Calculated properties

HSE gives interstitial-type O defect near the boundary of non-crystalline ZrO2 on non-crystalline Al2O3 (on the a-Al2O3 side, 5.1 Å from interface 2, bonds: 2 O at charge +2, 3 Al at charge -2) (remark: one site in one model; the defect moves or rebonds away from this site; its depth differs with its charge; this method missed its lab check) an effective correlation energy U (charge +1) of -0.25 eV and an effective correlation energy U (charge 0) of 1.25 eV. rev-vdW-DF2 predicts that O2 on Ru(10-15) precovered with C10H14 (p-cymene) at 0.6 per nm² (1.69 nm² cell, cymene: p-cymene) (remark: an adsorbed state may be short-lived; it may split as it lands; the search may have missed a lower arrangement of the layer) has a net Bader charge on the adsorbate of -0.86 e, a work function change on adsorption of 0.28 eV and a highest harmonic wavenumber of the adsorbate of 611 cm-1. HSE predicts that Bi incorporated on the Ti sublattice in cubic perovskite TiSrO3 (remark: this charge state isn't settled) has a distance from the Bi atom to its nearest neighbour, O (charge +1) of 2.03 Å, a displacement of the Bi atom from the lattice site (charge +1) of 0.00 Å, a distance from the Bi atom to its nearest neighbour, O (charge -1) of 2.18 Å and a displacement of the Bi atom from the lattice site (charge -1) of 0.04 Å. r2SCAN-D4//ωB97X-D3(BJ) predicts that the gas-phase dissociation W(CO)4(NMe3) → W(CO)3(NMe3) + CO (remark: not checked against measurements) has a bond dissociation energy at 0 K of 2.01 eV. r2SCAN molecular dynamics predicts that the recoil ejection of F from the surface of (111) face of silicon with every top atom singly terminated by hydrogen and a subsequent HF loading of 5.2 nm⁻² (outermost F atom with 1 F-Si bond to the surface, 8.741 eV recoil along the outward surface normal, 1.15 nm² cell, 0 K, single trajectory) has a gain in potential energy (at 5.89 fs) of 1.47 eV, a gain in potential energy (at 12.63 fs) of 3.28 eV, a gain in potential energy (at 20.68 fs) of 4.63 eV, a gain in potential energy (at 29.68 fs) of 5.52 eV, a gain in potential energy (at 41.68 fs) of 6.19 eV and a gain in potential energy (at 55.18 fs) of 6.49 eV. HISS gives a Si dangling bond (backed by two Si and one O) with added CH3 near the interface of HfO2/SiO2 on Si(001) (0.5 Å deep in Si, interface 4, bottom Si(001)/SiO2 interface) (remark: one site in one model; shallow levels aren't counted; a lower structure may be missing; its depth differs with its charge) a stable charge across the gap of Si of 0.00 e. DFT-LDA predicts that Pca21-phase HfO2 doped with 3.12% La and 3.12% Y (cation-site basis) and containing 1.56% compensating O vacancies (O-site basis) (zero stress, one Hf30LaYO63 SQS supercell, coherent switching, oxygen moving across the cation planes, Pbcm pathway) (remark: the same calculation in r2SCAN+rVV10 missed its lab check; real films switch at far lower fields) has an intrinsic coercive field from the path's steepest slope (forward) of 18.9 MV/cm and an intrinsic coercive field from the path's steepest slope (backward) of 19.0 MV/cm. ωB97M-V//ωB97X-D3(BJ) gives the gas-phase protolysis Al(CH3)(OH)Cl + H2O → Al(OH)2Cl + CH4 (remark: this method missed its lab check on activation energies) an activation enthalpy at 298 K (from separated reactants, singlet path) of -5.6 kJ/mol. harmonic transition-state theory on RPBE//rev-vdW-DF2 predicts that the elementary step MoO2Cl2* → MoO2Cl* + Cl* on CO-covered Mo(321) with 7.2 preadsorbed CO per nm² (supercell area of 1.11 nm²) (remark: the layer rearranges into a higher form than its reference, and a lower one may exist; it may split as it lands; the barrier may be too high, as the path starts above the reactants' lowest state; the surface itself rearranges; may be too fast, as any rise to the separated fragments isn't counted) has a log10 of the forward rate constant in s⁻¹ (200 °C) of 1.7, a log10 of the forward rate constant in s⁻¹ (300 °C) of 3.7 and a log10 of the forward rate constant in s⁻¹ (400 °C) of 5.1. HSE gives a F–H defect pair (F_O–H_i) in sapphire (Al2O3) (spin magnetic moments of 1 and 0 μB in charge states -1 and -2, respectively, metastable in charge state -1) (remark: one charge is never the lowest (negative U); it has rearranged away from the named sites; such barriers missed their lab check, and real ones can be far lower) a classical capture barrier from the configuration-coordinate curves (electron capture at charge -1) of 0.16 eV and a Marcus capture barrier (electron capture at charge -1) of 0.14 eV. harmonic transition-state theory on optB88-vdW//rev-vdW-DF2 predicts that the reaction MoH2Cp2* → MoH2(Cp)* + (Cp)* on Si-terminated tetragonal MoSi2(112) precovered with 3.0 (Cp) per nm² (supercell area of 1.65 nm²) (remark: the same calculation in rev-vdW-DF2 missed its lab check on clean surfaces' barriers; the saddle has no imaginary mode on a rigid slab; the search may have missed a lower arrangement of the layer; a lower path may have been missed; DFT didn't follow the whole path; may be too fast, as any rise to the separated fragments isn't counted) has a log10 of the forward rate constant in s⁻¹ (200 °C) of -5.2, a log10 of the forward rate constant in s⁻¹ (300 °C) of -1.8, a log10 of the forward rate constant in s⁻¹ (400 °C) of 0.5 and a log10 of the reaction probability per collision from the gas (300 °C, if the layer doesn't block it) of -10.2. RPBE//r2SCAN+rVV10 gives the reaction Y-O-H* + SiH3(NiPr2) → Y-O-SiH3* + HNiPr2 (next cycle's ligand exchange; following O-H* + YCp3 → O-Y(C5H5)2* + CpH and then O-Y(C5H5)2* + H2O → O-Y(C5H5)(OH)* + CpH and then O-Y(C5H5)(OH)* + H2O → O-Y(OH)2* + CpH; the grafted Y is bonded to three O and one OH of the surface) on hydroxylated α-cristobalite SiO2(101) (single silanols, 4.9 OH/nm²) (cell area 1.63 nm²) (remark: r2SCAN+rVV10 missed its lab check on barriers; a barrierless path may exist; a surface group had already gained or lost an atom, unlike in the equation; the reference surface relaxed to a lower form; the starting fragment isn't quite the equation's) an activation barrier (from the adsorbed state) of 0.30 eV, a transition-state energy (relative to the separated reactants) of 1.11 eV, a reverse barrier (from the adsorbed products) of 1.10 eV and an overall barrier (largest rise from any state to a later one, desorption included) of 1.11 eV. HSE predicts that a La–Y defect pair (La_Zr–Y_Zr) in baddeleyite (ZrO2) (charge -1, spin 1/2, about C1 symmetry, nucleus: O with 1 O at 2.14 Å, 3 Zr at 2.21 to 2.25 Å and 1 Y at 2.48 Å, 2.14 Å from the atom with the most spin) (remark: this charge is never the stable one) has a net p spin on the atom (in its PAW sphere) of 0.342 electrons. transition-state theory on RPBE with r2SCAN+rVV10's prefactor predicts that a single Ge atom adsorbed on Cu(111) (remark: the same calculation in r2SCAN+rVV10 missed its lab check on barriers; only a scale, as the barrier is under 3 kT) has a rate per path of hopping in the easiest direction (25 °C) of 1.7e+11 s⁻¹, a rate per path of hopping in the easiest direction (100 °C) of 2.8e+11 s⁻¹, a rate per path of hopping in the easiest direction (250 °C) of 4.8e+11 s⁻¹ and a rate per path of hopping in the easiest direction (400 °C) of 6.5e+11 s⁻¹. r²SCAN gives a Si–vacancy defect pair (Si_In–v_In) in CuAu-I ordered In0.5Ga0.5As (ordered alloy, lowest-energy configuration for each charge state) (remark: not checked against measurements) a relaxation volume (charge -2, Fermi level at the valence band top) of -41.1 Å³, a relaxation volume (charge -2, Fermi level at the conduction band bottom) of -71.9 Å³, a slope of the formation energy with tensile biaxial strain in the (001) plane (charge -2, Fermi level at the valence band top) of 227 meV/%, a slope of the formation energy with tensile strain under uniaxial stress along [100] of the tetragonal cell (charge -2, Fermi level at the valence band top, minimum over orientations) of 104 meV/% and a slope of the formation energy with tensile strain under uniaxial stress along [100] of the tetragonal cell (charge -2, Fermi level at the valence band top, maximum over orientations) of 119 meV/%. GGA-PBEsol predicts that adsorbed Zn cluster of size n = 3 on Ta(110) (minimum-energy configuration found, non-reacted with the surface) (remark: the same calculation in r2SCAN+rVV10 missed its lab check) has a binding energy per atom against isolated adatoms (positive if bound) of 0.09 eV, an energy to detach one atom as an isolated adatom of 0.16 eV, an energy per atom relative to the bulk metal of -0.30 eV and a binding energy per atom against free atoms (positive if bound) of 1.88 eV. r2SCAN-D4/SMD//B3LYP-D4 with no outer waters gives the aqueous conversion of [Ba(C6H5O7)(H2O)5]⁻ (distorted dodecahedral, singlet, ligand bound by 1 alcohol OH and 2 carboxyl O, protonated at coordinated alcohol O) to [Ba(C6H5O7)(H2O)4]⁻ (capped trigonal prismatic, singlet, ligand bound by 1 alcohol OH and 2 carboxyl O, protonated at coordinated alcohol O) (balanced by liquid water; ligand, in any protonation state: citrate) (remark: not checked against measurements) a standard Gibbs energy change at 25 °C of 8.8 kJ/mol. TASK gives C_i near SiO2/4H-SiC on the polar (0001) and (0001̄) faces (model 3) (4.8 Å into a-SiO2 from interface 1 (Si-face 4H-SiC(0001)/SiO2), coordinated by 1 O and 1 Si in charge state +2, by 1 O and 2 Si in charge state -2) (remark: one site in one model; shallow levels aren't counted; includes a wider rearrangement of the stack; the defect moves or rebonds away from this site) a stable charge across the gap of 4H-SiC of 0.00 e. GGA-PBEsol predicts that Ir self-diffusion along the coincidence interface of Ir(111) with Ta-terminated WC-type TaN(0001) (matched at 16:13 surface cells, rotated by 13.9°, TaN strained by 2.7% and 2.7%) (remark: the same calculation in r2SCAN missed its lab check; an idealized interface) has a migration barrier of the Ir vacancy (along [-101]) of 2.06 eV, a migration barrier of the Ir vacancy (along [1-21]) of 2.06 eV, a migration barrier of the Ir self-interstitial (along [-101]) of 2.81 eV and a migration barrier of the Ir self-interstitial (along [1-21]) of 2.81 eV. LAK with a full core hole on r2SCAN geometries gives an O atom (neighbours Ga at 1.86 Å (which has 4 O), Ga at 1.89 Å (4 O), In at 2.17 Å (4 O); 2.4 Å from the defect) at an O vacancy (charge 0; the missing O was bonded to 2 In and 1 Ga; nearest metals In at 1.4 Å, In at 2.3 Å, Ga at 2.4 Å, In at 3.1 Å and Zn at 3.2 Å) in a-InGaZnO4 obtained at a quenching rate of 3 K ps⁻¹ (remark: such values missed their lab check; a learned potential made the glass) a shift of the onset of the O K-edge absorption (relative to the same atom without the defect) of -0.37 eV and a shift of the centroid of the O K-edge absorption (relative to the same atom without the defect) of 0.17 eV. r2SCAN+rVV10 predicts that Nb_4/AlN(10-10) (clean surface) (minimum-energy configuration found, non-reacted with the surface) (remark: this method missed its lab check; the flat form isn't level) has a binding energy per atom against isolated adatoms (positive if bound) of 1.32 eV, an energy to detach one atom as an isolated adatom of 1.79 eV, an energy per atom relative to the bulk metal of 1.71 eV, a binding energy per atom against free atoms (positive if bound) of 5.05 eV and an energy to split into adsorbed clusters of 2 and 2 atoms of 2.86 eV. r2SCAN with half a core hole predicts that an O atom (neighbours Zn at 1.88 Å (which has 4 O), Ga at 1.88 Å (4 O), Ga at 1.90 Å (5 O); 2.03 Å from the defect) at an O vacancy (charge +2; the missing O was bonded to 1 In, 2 Ga and 1 Zn; nearest metals Ga at 1.9 Å, Zn at 2.2 Å, In at 2.3 Å, Ga at 2.4 Å and Ga at 3.5 Å) in amorphous 1:4:1 indium-gallium-zinc oxide (remark: such values missed their lab check; a learned potential made the glass; includes a lasting rearrangement of the glass) has a shift of the onset of the O K-edge absorption (relative to the same atom without the defect) of -0.09 eV and a shift of the centroid of the O K-edge absorption (relative to the same atom without the defect) of -0.03 eV. HSE06 on r2SCAN geometries predicts that Cl-substituted rutile GeO2 (P42/mnm) ([Cl] = 1.5×10²¹ cm⁻³, 2.08% of O sites) (neutral dopants in a periodic supercell, undoped r2SCAN lattice parameters, without SOC) (remark: not checked against measurements) has a dopant scattering potential for electrons (rms matrix element times cell volume, between states 0.73 Å⁻¹ apart and 1.54 eV from the band edge) of 77 eV Å³. r²SCAN gives Ca on Ga's site next to Ti on Ga's site in beta-Ga2O3 [C2/m] (charge 0, on the Ga site with 6 O at 1.94 to 2.07 Å) a Bader charge of O (one atom 1.3 Å from the defect's centre) of -1.21 e, a Bader charge of O (one atom 1.5 Å from the defect's centre) of -1.30 e, a Bader charge of O (one atom 2.5 Å from the defect's centre) of -1.27 e, a Bader charge of O (mean over 2 atoms 2.6 Å from the defect's centre) of -1.31 e, a Bader charge of O (one atom 2.7 Å from the defect's centre) of -1.33 e and a Bader charge of O (one atom 3.3 Å from the defect's centre) of -1.25 e.